r2SCAN+rVV10 predicts that SiH3 adsorbed on α-cristobalite SiO2(101) with 4.9 single silanols per nm² (coverage 0.61 per nm², intact) has a d$_{min}$(Si_ads···O_surf), nonbonded of 3.48 angstrom and a largest Δd(Si-H) on adsorption of 0.002 angstrom.

r2SCAN+rVV10 predicts that the reaction SiH2(g) + Cl* → SiH2Cl* (insertion in a surface bond) at a surface Si atom on Si(110):Cl (A = 1.25 nm² per surface cell) (remark: not checked against measurements; includes the strain of a crowded layer) has an activation energy from the adsorbed state of 0.42 eV and a reverse activation barrier E$_{a}$(rev) of 2.70 eV.

r2SCAN ΔSCF predicts that the O atom (of those within 4 Å) whose 1s level changes most at an O vacancy holding one H (charge +1) in amorphous In-Ga oxide (In:Ga = 1:5) (remark: not checked against measurements; a learned potential made the glass; without the cell's charged background, about 0.2 eV higher per unit of positive charge; some sites include a lasting rearrangement of the glass) has a mean O 1s core-level binding-energy shift over 6 sites (relative to the O mean in the defect-free film) of 0.27 eV, an O 1s core-level binding energy shift relative to the O average in the defect-free film (minimum over 6 sites) of -0.51 eV and an O 1s core-level binding energy shift relative to the O average in the defect-free film (maximum over 6 sites) of 0.61 eV.

optB88-vdW//rev-vdW-DF2 gives the elementary step CCHCHCHCHC* + O* → CCHCHCCHC* + OH* on Ru(10$\bar{1}$1) (remark: the same calculation in rev-vdW-DF2 missed its lab check) an activation barrier from reactants adsorbed at infinite separation of 1.42 eV.

r2SCAN+rVV10//rev-vdW-DF2 predicts that H$_{2}$O/NiAl(110) with mixed Al/Ni termination (remark: the same calculation in rev-vdW-DF2 missed its lab check) has an adsorption energy (negative values indicate binding) of -0.64 eV.

r2SCAN+rVV10//rev-vdW-DF2 predicts that an adlayer of tmeda on Si-terminated CoSi2(111) (1.49 nm² cell, tmeda: tetramethylethylenediamine) (remark: not checked against measurements) has a mean energy of adsorption per adsorbed species at 0.7 nm⁻² (more negative = stronger binding, zero = unbound) of -1.99 eV, a mean energy of adsorption per adsorbed species at 1.3 nm⁻² (more negative = stronger binding, zero = unbound) of -1.71 eV and a mean energy of adsorption per adsorbed species at 2.7 nm⁻² (more negative = stronger binding, zero = unbound) of -1.38 eV.

transition-state theory on HSE06-D3(BJ)//r2SCAN+rVV10 predicts that the reaction Hf(NMe2)4 → HfC8H24N4(H)* (in which the surface's O-H bond parts, with what it took from the surface in brackets; Hf(NMe2)4 = tetrakis(dimethylamido)hafnium) at a full inhibitor layer of (diethylamino)trimethylsilane (bound by SiMe3(NEt2) + H* → SiC3H9* + C4H11N; 2.5 per nm²), less one molecule per cell, on amorphous HfO2 with 6.7 OH per nm² (1.19 nm² cell, gas at 10 Pa) (remark: not checked against measurements; a product has no bond to the surface, and might desorb; one patch of a glass that a learned potential made; the product can fall back, so it assumes a further step that takes 1 s; with estimated vibrations) has a lg(r$_{net}$ / s⁻¹) per site, competing pathways excluded, T = 150 °C of -11.6, a lg(r$_{net}$ / s⁻¹) per site, competing pathways excluded, T = 250 °C of -13.4 and a lg(r$_{net}$ / s⁻¹) per site, competing pathways excluded, T = 350 °C of -14.6.

r2SCAN+rVV10 predicts that a shorted MIM capacitor with a wurtzite Al$_{0.67}$Sc$_{0.33}$N(0001) dielectric and Au(111) electrodes (8 cation layers thick, ordered alloy with minority cations in zigzag chains, fcc Au strained to match the film, abrupt interfaces, single domain) (remark: this method missed its lab check; an electrode reconstructed; includes any change in the interface's bonding) has a change in electron barrier height on polarisation reversal (pointing away from the electrode minus towards it) of 0.72 eV, a change in electron barrier height on polarisation reversal (away from the electrode minus towards it, rescaled to a thick film) of 0.78 eV and an effective electrode screening length (λ$_{eff}$) of 0.032 angstrom.

r2SCAN ΔSCF on r2SCAN+rVV10 geometries gives an Al atom (in C2H6AlCl; bonded to 2 C and Cl, and to 2 Si and 2 Ti of the surface) of reacted AlMe2Cl (inserted into a surface bond) on bare TiSi$_{2}$ (001) substrate (C54 phase) (θ = 0.64 nm⁻²) (remark: not checked against measurements; the thin slab distorts; the surface is metastable, as it has a lower form; other products may be lower) an Al 2p3/2 binding energy plus the adsorbate-free surface's work function, minus the 2p3/2 binding energy of Al bonded to 2 C and Cl in gaseous AlMe2Cl of -2.98 eV, an initial-state part of the Al 2p3/2 shift (relative to Al bonded to 2 C and Cl in gaseous AlMe2Cl, after adding the adsorbate-free surface's work function) of 0.27 eV and a final-state (screening) part of the Al 2p3/2 shift (relative to Al bonded to 2 C and Cl in gaseous AlMe2Cl, after adding the adsorbate-free surface's work function) of -3.25 eV.

transition-state theory on r2SCAN+rVV10 gives the reaction Mo(NtBu)2(NMe2)* + H2 → MoH(NtBu)2* + HNMe2 on amorphous Al2O3 with 7.2 OH per nm², carrying the product of O-H* + Mo(NtBu)2(NMe2)2 → O-Mo(NtBu)2(NMe2)* + HNMe2 (2.22 nm² cell, gas at 10 Pa) (remark: not checked against measurements; one patch of a glass that a learned potential made; the precursor's own reaction is doubtful; the slab has a lower form) a log10(k$_{des}$/s⁻¹) of the gaseous product at 250 °C of 7.9 and a log10 of the reactive sticking probability at 250 °C of -15.0.

r2SCAN with half a core hole gives an O atom (neighbours Ga at 1.85 Å (which has 4 O), Ga at 1.89 Å (4 O), In at 2.15 Å (6 O); 2.51 Å from the defect) at an O vacancy (charge +2; the missing O was bonded to 2 Ga and 1 Zn; nearest metals Zn at 1.6 Å, Ga at 2.3 Å, Ga at 2.3 Å, Ga at 2.6 Å and Ga at 3.2 Å) in amorphous InGaZnO$_{4}$ (smeared by 1 eV, energy axis anchored to the peak position measured for ZnO) (remark: not checked against measurements; a learned potential made the glass) a cross section at the 1st of 2 maxima in the O K-edge NEXAFS spectrum of 1.44 Mb and an absolute height of the 2nd of 2 peaks in the oxygen K-edge absorption spectrum of 0.84 Mb.

LDA predicts that t-ZrO$_{2}$ (space group P42/nmc) co-doped with 12.5% Gd and 6.25% Ti on cation sites plus 3.12% compensating V_O per O site (σ = 0, single SQS configuration, Zr$_{26}$Gd$_{4}$Ti$_{2}$O$_{62}$) (remark: not checked against measurements) has a shortest cell edge in the pseudocubic setting of 5.053 angstrom, an intermediate edge length of the pseudocubic cell of 5.083 angstrom and a longest pseudocubic lattice parameter of 5.088 angstrom.

ωB97M-V/SMD//B3LYP-D4 gives aqueous Si–Si hydrolysis of the silicon model cluster Si(SiH$_{3}$)(OH)$_{2}$–SiH$_{3}$ (associative mechanism in pure water, 3 extra explicit H2O, alternative to the lowest-energy path found) (remark: this method missed its lab check) a maximum Gibbs energy rise from the reactants or any minimum to a later transition state at 25 °C of 95.9 kJ mol⁻¹.

r2SCAN on r2SCAN+rVV10 geometries gives a free-standing (001) slab of polar orthorhombic (Pca21) ZrO$_{2}$ with 4 cation layers ([001] polar axis, two-sided H$_{2}$O adsorption, 2 per side per 27 Å² cell, sides defined by the as-cut polarization) (remark: not checked against measurements; the film left that phase as it relaxed, and what it became depends on the search; sensitive to the arrangement of H) a vacuum level of the positively polarized surface relative to the negatively polarized surface of -0.02 eV.

LAK gives intermetallic Al$_{5}$Mo [No. 167] (remark: not checked against measurements) a ballistic-limit conductance per cross-sectional area, current crossing the (0001) plane of 0.374 ×10¹⁵ S/m², a ballistic-limit conductance per cross-sectional area, current crossing the (10$\bar{1}$0) plane of 0.345 ×10¹⁵ S/m², a ballistic-limit conductance per cross-sectional area, current crossing the (11$\bar{2}$0) plane of 0.341 ×10¹⁵ S/m², a ballistic-limit conductance per cross-sectional area, current crossing the (10$\bar{1}$1) plane of 0.346 ×10¹⁵ S/m² and an average Sharvin conductance per unit area over all plane orientations of 0.349 ×10¹⁵ S/m².

r2SCAN-D4//ωB97X-D3(BJ) gives the gas-phase electron-impact dissociative ionization Zn(allyl) + e⁻ → Zn⁺ + allyl + 2e⁻ (remark: not checked against measurements) an E$_{th}$ (thermochemical, 0 K) of 9.53 eV.